{"compound": "Si–N bond-breaking reaction between HF and SiF₂-NH in the Si3N4 model ring SiF₂NH(SiH₂NH)₂ under aqueous conditions", "system": "1 M etchant, 3 more waters treated explicitly, associative channel, distinct from the lowest-lying path found", "method": "ωB97M-V/SMD//B3LYP-D4", "remark": "this method missed its lab check; ωB97M-V's Si-N barriers are far below those from measured etch rates", "effective activation Gibbs energy at 25 °C (maximum rise above the lowest preceding minimum, reactants included) [kJ mol⁻¹]": 56.8}
{"compound": "gas-phase reaction CH3N(CH3)CH2CHCH2 → HN(CH3)2 + CH2CCH2", "method": "PBE0-D3(BJ)", "remark": "not checked against measurements", "ΔrH(298 K) [kJ mol⁻¹]": 122.1, "ΔrS at 298 K, 1 bar [J/(mol K)]": 162}
{"compound": "substitutional Al on the Hf site in the Ti₃AlC(001)/m-HfO₂(001)/Ti₃AlC(001) metal–insulator–metal stack", "system": "2.8 Å from the outer electrode plane, interface 1, nearest neighbours 6 O, 7.5×10¹³ per cm²", "method": "HSE06 hybrid DFT", "remark": "one site in one model; run without spin; a hybrid's energy for a metal is a doubtful reference; not checked against measurements", "E_form at the electrode's EF, chemical potentials from fcc Al and hcp Hf [eV]": 0.82}
{"compound": "4H-silicon carbide", "space_group": "P6₃mc", "system": "N_C–V_C center, 4H polytype, charge 0, spin 1/2, on the hexagonal site of C and the quasi-cubic site of C, about Cs symmetry, nucleus: C with 4 Si at 1.87 to 1.89 Å, 1.88 Å from the atom with the most spin, mean of 2 alike", "method": "PBEsol on HSE06 geometries", "isotropic HFCC for ¹³C [MHz]": 5.64, "axial component b of the carbon-13 hyperfine tensor (A∥ = a + 2b) [MHz]": 1.93, "site spin magnetisation (Voronoi-cell integration) [electrons]": 0.018}
{"compound": "dried amorphous SiO₂ surface with strained, exposed Si and a free OH density of 1.4 nm⁻²", "system": "C atom (bonded to 3 H and N; one of 2 alike) of intact adsorbed 1,3-dimethylimidazol-2-ylidene, surface concentration Γ = 0.69 nm⁻²", "method": "HSE06 ΔSCF on r2SCAN+rVV10 geometries", "remark": "not checked against measurements; one small patch, and a learned potential made the glass; the surface is metastable, as it has a lower form", "core-level C 1s binding-energy shift (relative to C bonded to 3 H and N in gaseous IMe) [eV]": 0.59}
{"compound": "gas-phase dissociation Pd(acac) → Pd + acac", "system": "acac: acetylacetonato", "method": "ωB97M-V//ωB97X-D3(BJ)", "remark": "not checked against measurements", "BDE at 0 K [eV]": 2.38}
{"compound": "amorphous In₂O₃", "system": "O atom (bonded to 3 In; 2.65 Å from the defect) at interstitial H (charge +1; as a hydroxyl; nearest metals In at 2.7 Å, In at 2.7 Å, In at 2.7 Å, In at 2.8 Å and In at 2.9 Å)", "method": "r2SCAN meta-GGA", "remark": "not checked against measurements; a learned potential made the glass; without the cell's charged background, about 0.2 eV higher per unit of positive charge; with the core hole its sign may differ", "initial-state oxygen 1s core-electron binding energy minus its mean value in the film without defects [eV]": -0.32, "initial-state ΔBE(O 1s) vs. the same atom without the defect [eV]": 0.08}
{"compound": "polar orthorhombic (Pca21) ZrO2 with Sc on 3.12% of the cation sites and F on 1.56% of the anion sites", "system": "stress-free, one quasi-random Zr31ScO63F cell", "method": "GGA-PBEsol", "remark": "not checked against measurements", "⟨ε∞⟩": 5.47}
{"compound": "m-hafnium oxide", "system": "point defect Re_Hf, spin magnetic moments of 1 and 2 μB in charge states +2 and +1, respectively", "method": "HSE06 hybrid DFT", "remark": "the host also self-traps holes; such values missed their lab check", "PL FWHM (0 K, hole capture, initial charge +1) [eV]": 0.50}
{"compound": "bare p(2×2) buckled-dimer (100) surface of silicon modified by adding 6.8 fluorine atoms per square nanometer", "system": "recoil ejection of SiF from the surface, recoil group: whole SiF, direction: outward normal, Si-Si bonds to surface: 3, depth of group's Si below highest atom: 1.51 Å, cell: 1.18 nm², temperature: 0 K", "method": "r2SCAN meta-GGA", "remark": "this method missed its lab check on differences between elements' cohesive energies", "energy required to fully detach neutral SiF without re-optimisation of either fragment [eV]": 6.28}
{"compound": "Pca2₁ Hf₀.₅Zr₀.₅O₂ with La on 6.25% and Ta on 6.25% of the cation sites", "system": "cell and ions relaxed to zero stress, single Hf₁₄Zr₁₄La₂Ta₂O₆₄ SQS cell", "method": "HSE06 hybrid DFT", "mean static dielectric constant at fixed strain": 24.8, "clamped static relative permittivity along a (long axis)": 21.1, "κ along b (static, fixed strain)": 27.3, "static dielectric constant along the polar c axis at fixed strain": 25.9}
{"compound": "Hf(NMe2)4 adsorbed on bare GaN(10-10)", "system": "intact molecule, surface coverage 0.55 nm^-2", "method": "r2SCAN+rVV10", "min. d(Hf–N), adsorbate Hf to surface N [angstrom]": 2.15, "min. d(N–Ga), adsorbate N to surface Ga [angstrom]": 1.97, "maximum change in Hf–N bond length upon adsorption [angstrom]": 0.336, "maximum change in C–N bond length upon adsorption [angstrom]": 0.037}
{"compound": "P–Sb pair (neutral atoms, isolated)", "system": "pair energy minus the sum of the isolated-atom energies, lowest state found", "method": "scalar-relativistic r2SCAN", "remark": "not checked against measurements", "E_int at R = 2.2 Å [eV]": -3.483}
{"compound": "single Si dopant replacing a host atom 1.9 Å under the Pd(100) surface", "method": "RPBE on rescaled rev-vdW-DF2 geometries", "remark": "the same calculation in rev-vdW-DF2 missed its lab check on pure metals", "Si-for-Pd substitution energy vs. solid silicon and palladium [eV]": -1.95, "energy of segregation from the corresponding site 3.9 Å deep to this site (negative if favorable) [eV]": -0.08}
{"compound": "initially bare Si0.5Ge0.5(100), with buckled dimers (p(2×2)), after adsorbing 8.2 Br per nm²", "system": "reaction HBr(g) → Br(surface) + 1/2 H2(g), in-plane supercell area: 1.23 nm2", "method": "HSE06//r2SCAN+rVV10", "remark": "r2SCAN+rVV10 missed its lab check on metals; a rebuilt layer, which a real surface needn't reach; one random arrangement of the alloy", "mean reaction energy between zero coverage and this coverage [eV]": -1.11}
{"compound": "isolated Cu adatom at the B-type step (triangular microfacet) on Ir(111)", "method": "transition-state theory on RPBE with r2SCAN+rVV10's prefactor", "remark": "the same calculation in r2SCAN+rVV10 missed its lab check on barriers", "interlayer mass-transport rate per path, hopping mechanism, downward, at 25 °C [s⁻¹]": 6.6e+06, "interlayer mass-transport rate per path, hopping mechanism, downward, at 100 °C [s⁻¹]": 8.5e+07, "interlayer mass-transport rate per path, hopping mechanism, downward, at 250 °C [s⁻¹]": 1.6e+09, "interlayer mass-transport rate per path, hopping mechanism, downward, at 400 °C [s⁻¹]": 8e+09}
{"compound": "interstitial O in amorphous In-Ga-Zn-O with an In:Ga:Zn atomic ratio of 4:1:1", "system": "Fermi level at the CBM, chemical potential set by ½O₂, site forming a peroxide-type O–O dimer in the 0 charge state, with In neighbors at 2.10 and 2.37 Å from one atom and 2.23 and 2.28 Å from the other", "method": "HSE06 (relaxed in HSE06)", "remark": "a learned potential made the glass; not checked against measurements, and a related check on crystals missed; one site in one model; a lower form of another sort isn't counted", "E^f (q = -1) [eV]": 0.13}
{"compound": "amorphous phase of In-Ga-Zn-O with 1:3:6 cation stoichiometry", "system": "O atom (bonded to 1 In, 1 Ga and 1 Zn; 3.62 Å from the defect) at an O vacancy holding one H (charge +1; as H on metal; the missing O was bonded to 1 Ga and 2 Zn; nearest metals Ga at 1.8 Å, Zn at 1.9 Å, Zn at 2.3 Å, Zn at 2.6 Å and Ga at 3.3 Å)", "method": "r2SCAN meta-GGA", "remark": "such values missed their lab check; a learned potential made the glass", "¹⁷O quadrupole coupling constant (C_Q) [MHz]": 5.10, "EFG tensor asymmetry": 0.31}
{"compound": "O₃* → O₂* + O* on Cp-precovered Ru(0001) (1.9 Cp/nm²)", "system": "periodic surface cell of 1.59 square nanometres", "method": "RPBE//rev-vdW-DF2", "remark": "an adsorbed state may be short-lived; no saddle, as the path falls straight to the products; a reactant or product has no intact minimum", "E_max(proposed path) − E(separately adsorbed products) [eV]": 2.81}
{"compound": "In₂Li₃", "space_group": "R3̄m", "system": "r2SCAN-optimized geometry", "method": "r2SCAN + Boltzmann transport with a constant mean free path", "remark": "this method missed its lab check", "single-band carrier concentration at 295 K from the absolute value of the mean RH [×10²² cm⁻³]": 1.74, "Hall mobility per nanometre of carrier mean free path (T = 295 K) [cm2/V·s]": 2.09}
{"compound": "single interstitial Al atom in a-Si₄O₅N₂", "system": "charge state 0, averaged over the lowest-energy site in each cell", "method": "r2SCAN meta-GGA", "remark": "this method missed its lab check; a learned potential made the glass; charge or spin leaves the guest in some cells", "nearest-neighbour distance from Al [angstrom]": 1.75}
{"compound": "an isolated pair of neutral Na and Tl atoms", "system": "lowest electronic state found, relative to the separate atoms", "method": "scalar-relativistic r2SCAN", "remark": "not checked against measurements; lacks spin-orbit coupling, which matters here", "E_int at R = 1.5 Å [eV]": 15.18, "E_int at R = 1.6 Å [eV]": 10.47, "E_int at R = 1.8 Å [eV]": 5.099, "E_int at R = 2 Å [eV]": 2.369, "E_int at R = 2.2 Å [eV]": 0.892, "E_int at R = 2.4 Å [eV]": 0.107}
{"compound": "a free-standing (-201) film of 6 cation layers cut from β (C2/m) Ga2O3", "system": "indexed on a 12.2 × 3.0 × 5.8 Å cell, 2×1 cell, with 1 × (3 O replaced by 2 N) on each face per 45 Å² cell", "method": "r2SCAN+rVV10", "remark": "the same calculation in HSE06 missed its lab check; the k-mesh can miss a band edge", "depth of the bulk valence band maximum below the average of the two surface vacuum levels [eV]": 7.54}
{"compound": "CH₂CHCO* → CHCHCO* + H* on Co(0001)", "method": "RPBE//rev-vdW-DF2", "remark": "not checked against measurements", "energy of reaction with all species adsorbed separately [eV]": -0.06}
{"compound": "isolated slab with 6 metal-atom layers built from bulk P21/c ZrO₂ in the (1̄11) orientation", "system": "unpassivated, 44 Å² cell containing 2 Y_Zr and 1 oxygen vacancy, dopants in the first cation layer at the surface", "method": "PBEsol on r2SCAN+rVV10 geometries", "remark": "not checked against measurements", "ΔE_sol (host + bixbyite Y₂O₃ → doped host + monoclinic ZrO₂) [eV per Y]": -0.288, "doping-induced change in the vacuum level difference (dopant-side surface minus opposite surface) [eV]": -1.01}
{"compound": "CHOH adsorbed on CH₂CHCH₂-precovered Rh(111) with 3.0 CH₂CHCH₂ per nm²", "system": "periodic surface cell of 1.01 square nanometres", "method": "r2SCAN+rVV10//rev-vdW-DF2", "remark": "the same calculation in rev-vdW-DF2 missed its lab check on clean surfaces; the slab's lower magnetic state isn't used", "ΔEf (vs. CH₄(g), H₂O(g), H₂(g)) [eV]": 1.36, "shift in adsorption energy vs. the clean surface (positive if weaker) [eV]": 0.09}
{"compound": "single Cl atom inserted into amorphous Ta₂N", "system": "zero-point energy omitted, average of the model structures", "method": "PBEsol on rescaled r2SCAN geometries", "remark": "not checked against measurements; the glass itself settled at a site, which makes this unsure; a saddle's energy may be too low, if the glass itself settled; a most stable site has a host atom moved to another place, and a lower one may have been missed; an unconverged hop may be higher; a cell of the glass isn't fully settled; for H in metallic glasses such barriers are mostly above the measured ones; a learned potential made the glass", "energy barrier to diffusion E_diff [eV]": 3.35}
{"compound": "ordered Hf₀.₅Zr₀.₅O₂", "space_group": "Pc", "system": "point defect V_O, polar orthorhombic phase, Hf and Zr in alternate (001) planes, charge -1, spin 1/2, on the O site with 2 Hf and 2 Zr at a mean 2.19 Å, about C1 symmetry, nucleus: Hf with 6 O at 2.04 to 2.23 Å, 3.39 Å from the atom with the most spin", "method": "r2SCAN on HSE06 geometries", "site spin magnetisation (Voronoi-cell integration) [electrons]": 0.116}
{"compound": "HfF4(100) with one added HfF4 unit", "system": "reaction Hf(acac)2* + F* + Hacac(g) → Hf(acac)3* + HF(g) at the added Hf atom (originally bonded to 6 F), 1.52 nm² cell", "method": "ωB97M-V//r2SCAN+rVV10", "remark": "not checked against measurements; a state may be metastable; crowded by its periodic images", "reaction energy for uptake of the ligand [eV]": -0.48}
{"compound": "gaseous MoCpMe2⁺", "system": "triplet, cation of: (cyclopentadienyl)dimethylmolybdenum", "method": "ωB97M-V//ωB97X-D3(BJ)", "remark": "a ground state's spin is unsure", "singlet–triplet electronic energy gap (ES − ET) [eV]": 0.08}
{"compound": "Pca2_1 ZrO₂ (111) slab in vacuum (5 cation layers)", "system": "polar axis c, in-plane lattice relaxed, with areas as cut, with 1 × (OH⁻ added on the positive face and H⁺ added on the negative face) per 46 Å² cell", "method": "one-shot HSE06 on r2SCAN+rVV10 orbitals and geometries", "remark": "this method missed its lab check; sensitive to the arrangement of H; the k-mesh can miss a band edge", "ionization energy from the bulk VBM at the positive polar surface [eV]": 7.24, "ionisation energy I from bulk Ev at the surface with negative bound charge [eV]": 7.27}
{"compound": "gaseous InMe(NH2)2", "system": "name: diamido(methyl)indium", "method": "ωB97M-V//ωB97X-D3(BJ)", "N 2p component of the MO emptied upon vertical ionization [%]": 98, "r_rms (ionized orbital, vertical ionization) [angstrom]": 2.0}